{"formula": "reaction TaI5(g) + 7/3 [AlI3]2(g) + 7 H2(g) → Al3Ta(s) + 5/3 AlI3(g) + 14 HI(g)", "xc": "r2SCAN+rVV10//rev-vdW-DF2", "remark": "this method missed its lab check, putting depositions too far uphill", "ΔE_rxn (electronic) [eV]": 13.25, "Gibbs reaction energy at 200 °C, all gases at 1 bar each [eV]": 8.88, "Gibbs reaction energy at 300 °C, all gases at 1 bar each [eV]": 8.08, "Gibbs reaction energy at 400 °C, all gases at 1 bar each [eV]": 7.29}
{"formula": "Langmuir–Hinshelwood step IrF* + H* → Ir* + HF* on the Al/Ir-terminated (110) face of IrAl", "xc": "harmonic transition-state theory on rev-vdW-DF2", "remark": "this method missed its lab check on barriers; the saddle is only one stage's, and another may be higher; DFT didn't follow the whole path", "log10 of the forward rate constant in s⁻¹ at 200 °C, per site at unit coverages": -1.3, "log10 of the forward rate constant in s⁻¹ at 300 °C, per site at unit coverages": 1.0, "log10 of the forward rate constant in s⁻¹ at 400 °C, per site at unit coverages": 2.7, "log10 of the site-normalized backward rate constant in s⁻¹ at unit coverages, 300 °C": 11.6}
{"formula": "the aqueous equilibrium [Fe(H2O)6]³⁺ + P2O7⁴⁻ ⇌ [Fe(HP2O7)(OH)(H2O)3]⁻ + 2 H2O", "case": "ligand, in any protonation state: pyrophosphate", "xc": "LC-ωPBE-D3(BJ)/SMD//B3LYP-D4 with no outer waters", "remark": "the same calculation in ωB97M-V/SMD missed its lab check; the method's mean absolute error on like measurements is 8.8 log units", "log10 of the complex formation constant at 25 °C": 51.4}
{"formula": "restructured a-Ta2O5 with OH groups after adsorption of 6.3 HF molecules per nm²", "case": "1.27 nm² surface cell", "xc": "r2SCAN+rVV10", "remark": "a rebuilt layer, which a real surface needn't reach; one patch of a glass that a learned potential made", "mean Bader charge before modification of surface O bonded to 1 H of the added atoms [e]": -1.20, "final-state mean Bader charge of surface oxygen bonded to 1 added H [e]": -1.24, "avg. O-Ta back bond length, surface before modification, intact bonds, surface O with 1 added H [angstrom]": 1.937, "avg. O-Ta back bond length, modified surface, intact bonds, surface O with 1 added H [angstrom]": 2.114}
{"formula": "Ru(0001), with a quarter layer of O in hcp hollows (2×2)", "case": "C atom (bonded to 3 H and N; C-N 1.46 Å; one of 4 alike) of intact adsorbed HfCp(NMe2)3, coverage 0.99 per nm²", "xc": "RPBE ΔSCF on r2SCAN+rVV10 geometries", "remark": "its lab check passed, but had no case like this", "Fermi-referenced C 1s XPS binding energy calibrated to a single measured peak [eV]": 285.27}
{"formula": "Pt", "sg": "Fm-3m", "case": "Pt-site Os at the (111) ISF", "xc": "RPBE on r2SCAN geometries", "remark": "not checked against measurements", "segregation energy at the site closest to the fault plane (negative = bound) [eV]": 0.004, "segregation energy at the lowest-energy site near the fault (negative = bound) [eV]": -0.028}
{"formula": "AlRh", "sg": "Pm-3m", "case": "self-supporting film (orientation (110), thickness 0.63 nm), 3 atomic layers thick, [001] transport direction, T = 300 K", "xc": "PBEsol on rescaled r2SCAN geometries", "remark": "not checked against measurements", "width-normalized ballistic conductance at ΔEF = -0.2 eV [G₀/nm]": 6.08, "width-normalized ballistic conductance at ΔEF = -0.1 eV [G₀/nm]": 6.73, "width-normalized ballistic conductance at ΔEF = +0.1 eV [G₀/nm]": 7.08, "width-normalized ballistic conductance at ΔEF = +0.2 eV [G₀/nm]": 7.29}
{"formula": "DB_As (back bonds to 2 Ga + 1 Al) near the Al2O3/GaAs interface on the As-terminated (001) face of GaAs", "case": "1.0 Å into the GaAs from interface 2, the lower As-terminated (001) face of GaAs against Al2O3, total charge 0, reaction: among the atoms of As• + HF, a step that breaks As-H and Al-F and forms As-H and Al-F", "xc": "r2SCAN meta-GGA", "remark": "one path at one site in one model; a more direct path may be much lower; an end point may not be fully relaxed; more than one step, with one saddle converged; only H's modes are counted, with one too many at the saddle; not checked against measurements", "zero-point energy of the transition state minus that of the reactant state, with hydrogen [eV]": 0.008, "ZPE correction to Ea,fwd with D in place of H [eV]": 0.006, "ZPE(transition state) − ZPE(final state) for hydrogen [eV]": 0.003, "zero-point correction to the reverse barrier with deuterium [eV]": 0.002, "ZPE correction to ΔE_rxn with ordinary hydrogen (protium) [eV]": 0.005, "ΔZPE of reaction for D [eV]": 0.004}
{"formula": "In-Ga-Zn oxide (amorphous, 1:3:2 metal atomic ratio)", "case": "Ga atom (neighbours O at 1.80, 1.84 and 1.84 Å; nearest metal Ga at 3.01 Å; 1.86 Å from the defect) with the most spin in its sphere at an O vacancy (charge +1; the missing O was bonded to 1 In and 2 Ga; nearest metals Ga at 1.8 Å, Ga at 1.9 Å, In at 2.7 Å, Zn at 3.4 Å and In at 3.5 Å)", "xc": "HSE06 on r2SCAN geometries", "remark": "a learned potential made the glass; this form is never the stable one in HSE06", "integrated s spin density within the atom's PAW sphere [electrons]": 0.045, "p contribution to the atom's net spin in its projector augmented-wave (PAW) sphere [electrons]": 0.076, "d component of the site-projected spin magnetisation (PAW sphere) [electrons]": 0.013}
{"formula": "OH-terminated α-cristobalite SiO2(101), 4.9 single SiOH/nm²", "case": "reaction Hf-O-H* + GaMe3 → Hf-O-GaMe2* + CH4 (next cycle's ligand exchange; following O-H* + HfCl4 → O-HfCl3* + HCl and then O-HfCl3* + H2O → O-HfCl2(OH)* + HCl and then O-HfCl2(OH)* + H2O → O-HfCl(OH)2* + HCl and then O-HfCl(OH)2* + H2O → O-Hf(OH)3* + HCl; the grafted Hf is bonded to one O and one OH of the surface), 1.63 nm² surface cell", "xc": "transition-state theory on rev-vdW-DF2//r2SCAN+rVV10", "remark": "r2SCAN+rVV10 missed its lab check on barriers", "common logarithm of the barrier-crossing frequency per free site, in s⁻¹, from the gas at 1 Torr and 100 °C": -0.4, "common logarithm of the barrier-crossing frequency per free site, in s⁻¹, from the gas at 1 Torr and 200 °C": -0.5, "common logarithm of the barrier-crossing frequency per free site, in s⁻¹, from the gas at 1 Torr and 300 °C": -0.5, "common logarithm of the barrier-crossing frequency per free site, in s⁻¹, from the gas at 1 Torr and 400 °C": -0.5, "log₁₀ of the first-order rate constant for reaction from the adsorbed state, in s⁻¹, at 100 °C": 3.9, "log₁₀ of the first-order rate constant for reaction from the adsorbed state, in s⁻¹, at 200 °C": 5.6}
{"formula": "electron-impact ion-pair formation of Pd⁺ and O⁻ from gas-phase PdO", "xc": "r2SCAN-D4//ωB97X-D3(BJ)", "remark": "not checked against measurements; includes a large, rough spin-orbit shift", "thermochemical threshold Eth(0 K) [eV]": 9.80}
{"formula": "β-Ga2O3(001) capped with amorphous SiO2", "case": "Ga atom (bonded to 5 O at 1.82 to 1.99 Å; 2.0 Å into the β-Ga2O3 from the interface) in a stack", "xc": "HSE06 hybrid DFT", "remark": "one small model of the interface", "net charge on Ga from ground-state IAO population analysis [e]": 1.14}
{"formula": "chlorine–titanium neutral-atom pair in isolation", "case": "most stable electronic state found within the spin-unrestricted approach", "xc": "scalar-relativistic ωB97M-V", "remark": "unlike r2SCAN's", "number of unpaired electrons (nα − nβ) at r = 0.8 Å": 3, "number of unpaired electrons (nα − nβ) at r = 1 Å": 3, "number of unpaired electrons (nα − nβ) at r = 1.1 Å": 3, "number of unpaired electrons (nα − nβ) at r = 1.8 Å": 1, "number of unpaired electrons (nα − nβ) at r = 2 Å": 1}
{"formula": "adsorbate-free Si(001)-(2x1)", "case": "band of the Ge-H stretch of GeH bonded to three Si (one mode per cell) at the reacting site after the step SiH2Cl2(g) → SiHCl2* + H* (at neighbouring atoms of two dimers in one row (bare Ge and bare Ge)), cell area 2.4 nm²", "xc": "DFT (PBEsol)", "remark": "the product may have lower forms", "harmonic vibrational wavenumber ν̃ [cm-1]": 2004}
{"formula": "HfO2:Ca (Pca2₁, 3.12% cation-site substitution, 1.56% of O sites vacant for charge balance)", "case": "(001) film, +3% biaxial strain, Hf31CaO63 SQS cell, homogeneous polarization switching via Pbcm with O crossing the cation planes", "xc": "DFT (PBEsol)", "remark": "not checked against measurements", "energy barrier to polarisation reversal, ΔEb [meV per formula unit]": 170.6, "energy of the switched state relative to the initial state, with the dopant sites unchanged [meV per formula unit]": 0.0, "switched charge density along c divided by two (Ps) [μC cm⁻²]": 71.9}
{"formula": "sapphire (Al2O3)", "case": "Mo interstitial", "xc": "HSE06 hybrid DFT", "remark": "a lower state may be missing; less sure for a partly filled d or f shell; the host's gap may be too narrow; this method missed its lab check", "(+2/+1) CTL above the VBM [eV]": 5.08, "(+2/+1) CTL below the CBM [eV]": 3.03, "(+1/0) CTL above the VBM [eV]": 5.97, "(+1/0) CTL below the CBM [eV]": 2.14, "(0/-2) CTL above the VBM [eV]": 7.28, "(0/-2) CTL below the CBM [eV]": 0.83}
{"formula": "otherwise H-covered Si(110)", "case": "reaction SiH2Cl2(g) → SiH2Cl* + Cl* (dissociative adsorption; SiH2Cl goes to the Ge atom and Cl to the Si atom) at two bonded surface atoms (bare Si and bare Ge), 1.25 nm² cell", "xc": "transition-state theory on HSE06-D3(BJ)//r2SCAN+rVV10", "remark": "r2SCAN+rVV10 missed its lab check on barriers", "log₁₀ of the first-order rate constant for reaction from the adsorbed state, in s⁻¹, at 800 °C": 10.7, "log₁₀ of the first-order rate constant for reaction from the adsorbed state, in s⁻¹, at 1000 °C": 10.9}
{"formula": "gas-phase dissociative ionization e⁻ + Si(CH2tBu)(OMe)3 → Si(OMe)3⁺ + CH2tBu + 2 e⁻", "xc": "B2GP-PLYP-D3(BJ)//ωB97X-D3(BJ)", "remark": "not checked against measurements", "thermochemical threshold Eth(0 K) [eV]": 9.93}
{"formula": "amorphous In-Zn-O with In:Zn = 1:1", "case": "In atom (bonded to 5 O at 2.07 to 2.18 Å), quenched sample no. 1, free of defects", "xc": "r2SCAN with semicore states", "remark": "such values missed their lab check, which had only other elements; a learned potential made the glass", "quadrupole coupling constant C_Q of ¹¹⁵In [MHz]": 99}
{"formula": "hydroxyl-covered (111) facet of bixbyite-structured In2O3 carrying 3.4 bridged OH groups per square nanometer, after taking up 1.1 HCl per square nanometer", "case": "1.78 nm² surface cell", "xc": "r2SCAN+rVV10", "remark": "a rebuilt layer, which a real surface needn't reach; from a provisional projection", "average ICOHP of the Cl-In bonds for added Cl coordinated to 1 In [eV]": -4.11, "ICOBI_avg (Cl–In) for added Cl with 1 Cl–In bonds": 0.54}
{"formula": "bare W(110) versus amorphous Si3N4 with surface densities of 4.3 nm⁻² NH2 and 4.3 nm⁻² NH", "case": "initial uptake of HfCl4 after the inhibitor (dimethylamino)trimethylsilane (100 Pa; a layer with a one-molecule gap in each cell wherever it stays), at 10 Pa precursor", "xc": "transition-state theory on optB88-vdW//r2SCAN+rVV10 (no better than guessing on published processes)", "remark": "r2SCAN+rVV10 missed its lab check on sticking probabilities; first steps on ideal surfaces, not a film's selectivity; one patch of a glass that a learned potential made; the slab has a lower form; this approach missed its lab check on selectivity; uptake on Si3N4 may be too high; uptake on W(110) may be too high", "log10 of the uptake selectivity for W(110) over Si3N4 (ratio of rates) at 150 °C": 0.0, "log10 of the uptake selectivity for W(110) over Si3N4 (ratio of rates) at 250 °C": 0.0, "log10 of the uptake selectivity for W(110) over Si3N4 (ratio of rates) at 350 °C": 0.0}
{"formula": "aqueous-phase Ge-O bond scission by H3PO4 in the SiGe oxide model cluster Ge(OH)3-OSi(OH)3", "case": "microsolvated by 3 extra waters, 1 mol/L etchant, associative route, not the most favorable path found", "xc": "LC-ωPBE-D3(BJ)/SMD//B3LYP-D4", "remark": "this method missed its lab check", "overall free-energy barrier ΔG‡ (25 °C, largest climb from the reactants or any earlier minimum) [kJ mol⁻¹]": 40.1}
{"formula": "bare tungsten(110)", "case": "reaction [C6H13S]* + MoCl5 → Cl* + [C6H13S]MoCl4 at a full inhibitor layer of hexanethiol (bound by HexSH → C6H13S* + ½ H2; 6.1 per nm²), less one molecule per cell,, 1.48 nm² supercell", "xc": "rev-vdW-DF2//r2SCAN+rVV10", "remark": "not checked against measurements; from a constrained structure, not a true saddle; the reference layer relaxed to a lower form; the top may be a constrained point on the way into the layer", "apparent barrier (transition state vs. separated reactants) [eV]": -0.04}
{"formula": "AlN", "sg": "P63mc", "case": "c-type threading dislocation, b = [0001], u = [0001], lowest-energy core of those found, periodic array of dipoles, d_core–core = 19 Å", "xc": "r2SCAN meta-GGA", "remark": "not checked against measurements", "smallest Al-N bond distance in the core region [angstrom]": 1.75, "max. Al-N bond length (dislocation core) [angstrom]": 2.12}